Computed values

Calculations on the gas-phase reaction BMe2(vinyl) → BHMe2 + C2H2 with ωB97M-V//PBE0-D3(BJ) (remark: not checked against measurements) yield a reaction enthalpy ΔHr at T = 298 K of 198.4 kJ/mol, a reaction free energy at 298 K and 1 bar of 155 kJ/mol, a reaction free energy at 500 K and 1 bar of 124 kJ/mol and a reaction free energy at 700 K and 1 bar of 93 kJ/mol. With PW6B95-D3(BJ)//ωB97X-D3(BJ), we obtain for the vapor-phase conversion of CuCl and Al(CH3)3 into Cu(CH3) and Al(CH3)2Cl by exchange of ligands (remark: not checked against measurements) an enthalpy change of the reaction at 298 K of -32.7 kJ/mol. With PBE0-D3(BJ)//ωB97X-D3(BJ), we obtain for the gas-phase reaction Hf(CH3)2Cp2 + SiH(OSiH3)3 → HfH(CH3)2Cp + Si(OSiH3)3(cyclo[CHCHCHCHCH]) (second reactant: a molecular model of a hydride; surface modeled: silica) (remark: not checked against measurements) an enthalpy change of the reaction at 298 K of 162.2 kJ/mol. Calculations on the vapor-phase conversion of Al(CH3)2Cl and Zn(C2H5)2 into Al(C2H5)(CH3)2 and Zn(C2H5)Cl by exchange of ligands with PW6B95-D3(BJ)//ωB97X-D3(BJ) (remark: not checked against measurements) yield an enthalpy change of the reaction at 298 K of 10.4 kJ/mol. Calculations on the MoF5 + HF abstraction channel of the gas-phase H + MoF6 reaction with CCSD(T)//ωB97X-D3(BJ) (remark: the same calculation in ωB97M-V missed its lab check on transition metals' reaction enthalpies) yield an enthalpy change of the reaction at 298 K of -213.4 kJ/mol. With r²SCAN-D4//ωB97X-D3(BJ), we obtain for the vapor-phase conversion of NiCl2 and AlH3 into NiHCl and AlH2Cl by exchange of ligands (remark: not checked against measurements) an enthalpy change of the reaction at 298 K of -8.3 kJ/mol. Calculations on Ga(C2H5)3 + OH → Ga(CH3CH)(C2H5)2 + H2O (abstraction, gas phase) with PBE0-D3(BJ)//ωB97X-D3(BJ) yield an enthalpy change of the reaction at 298 K of -100.3 kJ/mol. Calculations on the vapor-phase conversion of Al(CH3)2Cl and Zn(C2H5)2 into Al(C2H5)(CH3)Cl and Zn(C2H5)(CH3) by exchange of ligands with PW6B95-D3(BJ)//ωB97X-D3(BJ) (remark: not checked against measurements) yield an enthalpy change of the reaction at 298 K of -3.6 kJ/mol. Calculations on the gas-phase reaction Zr(OEt)4 + HF → ZrF(OEt)3 + EtOH with ωB97M-V//PBE0-D3(BJ) (remark: not checked against measurements) yield a reaction enthalpy ΔHr at T = 298 K of -48.5 kJ/mol, a reaction free energy at 298 K and 1 bar of -60 kJ/mol, a reaction free energy at 500 K and 1 bar of -71 kJ/mol and a reaction free energy at 700 K and 1 bar of -81 kJ/mol. With r²SCAN-D4//PBE0-D3(BJ), we obtain for the gas-phase reaction Ti(NEtMe)4 + NH3 → Ti(NH2)(NEtMe)3 + HNEtMe (remark: not checked against measurements) a reaction enthalpy ΔHr at T = 298 K of 9.3 kJ/mol. Calculations on the gas-phase reaction Sn(dmamp)2 + HF → SnF(dmamp) + Hdmamp (dmamp: 1-dimethylamino-2-methyl-2-propoxo) with ωB97M(2)//PBE0-D3(BJ) (remark: not checked against measurements) yield a reaction enthalpy ΔHr at T = 298 K of -16.3 kJ/mol. With RPBE//PBE0-D3(BJ), we obtain for the gas-phase reaction BH2N(C(CH3)(NCH(CH3)2))(CH(CH3)2) → CH3CH(CH3)NC(CH3)NC(CH3)CH3 + BH3 (remark: not checked against measurements) a reaction enthalpy ΔrH at T = 298 K of 202.3 kJ/mol. With CCSD(T)//PBE0-D3(BJ), we obtain for the gas-phase reaction HfCp2Cl2 + HF → HfCp2FCl + HCl a reaction enthalpy ΔHr at T = 298 K of -11.6 kJ/mol. Calculations on the gas-phase reaction Al(CH3CH(CH2)CH3)2(EtCp) → Al(CH3CH(CH2)CH3)2 + EtCp with r²SCAN-D4//PBE0-D3(BJ) (remark: not checked against measurements) yield a reaction enthalpy ΔrH at T = 298 K of 314.3 kJ/mol. With ωB97M-V//PBE0-D3(BJ), we obtain for the gas-phase reaction Al(C2H5)2(dmap) → AlH(C2H5)(dmap) + C2H4 (dmap: 1-dimethylamino-2-propoxide) (remark: this method missed its lab check) a reaction enthalpy ΔrH at T = 298 K of 119.6 kJ/mol. With r²SCAN-D4//PBE0-D3(BJ), we obtain for the gas-phase reaction WF4 + SiH4 → WHF3 + SiH3F (remark: not checked against measurements) a reaction enthalpy ΔHr at T = 298 K of 5.6 kJ/mol. Calculations on the gas-phase reaction AlH(CH3)I → Al(CH3) + HI with r²SCAN-D4//PBE0-D3(BJ) (remark: the same calculation in ωB97M-V missed its lab check) yield a reaction enthalpy ΔrH at T = 298 K of 277.9 kJ/mol. With ωB97M-V//PBE0-D3(BJ), we obtain for the gas-phase reaction Al(CH3O)Cl2 → Al(CH3O)Cl + Cl (remark: not checked against measurements) a reaction enthalpy ΔrH at T = 298 K of 497.3 kJ/mol. With PBE0-D3(BJ)//ωB97X-D3(BJ), we obtain for the gas-phase protolysis SiH3N(CH3)2 + CH3OH → SiH2(N(CH3)2)(OCH3) + H2 an enthalpy change of the reaction at 298 K of -96.8 kJ/mol. Calculations on the gas-phase reaction AlH2(NiPr2) → AlH2(NHiPr) + propene with r²SCAN-D4//PBE0-D3(BJ) (remark: not checked against measurements) yield a reaction enthalpy ΔHr at T = 298 K of 59.7 kJ/mol. Calculations on the gas-phase reaction InMe2(NHMe) → InHMe2 + HN=CH2 with ωB97M(2)//PBE0-D3(BJ) (remark: not checked against measurements) yield a reaction enthalpy ΔHr at T = 298 K of 126.8 kJ/mol. Calculations on the gas-phase oxidative addition Ru(CO)4 + SiH2Cl2 → Ru(SiH2Cl)Cl(CO)4 with PBE0-D3(BJ)//ωB97X-D3(BJ) (remark: the same calculation in ωB97M-V missed its lab check on transition metals' reaction enthalpies) yield an enthalpy change of the reaction at 298 K of -89.1 kJ/mol. With r²SCAN-D4//PBE0-D3(BJ), we obtain for the gas-phase reaction MoCl6 + H2O → MoCl5(OH) + HCl (remark: not checked against measurements) a reaction enthalpy ΔHr at T = 298 K of -2.3 kJ/mol. With ωB97M-V//ωB97X-D3(BJ), we obtain for the gas-phase reaction Hf(CH3)2Cp2 + Si(OH)(NH2)3 → Hf(OSi(NH2)3)(CH3)2Cp + CpH (second reactant: a molecular model of a silanol on nitride; surface modeled: silicon nitride) (remark: not checked against measurements) an enthalpy change of the reaction at 298 K of -4.4 kJ/mol, a Gibbs free energy of reaction at 100 °C and 1 bar of -10.9 kJ/mol, a Gibbs free energy of reaction at 200 °C and 1 bar of -11.3 kJ/mol, a Gibbs free energy of reaction at 300 °C and 1 bar of -11.4 kJ/mol and a Gibbs free energy of reaction at 400 °C and 1 bar of -11.3 kJ/mol.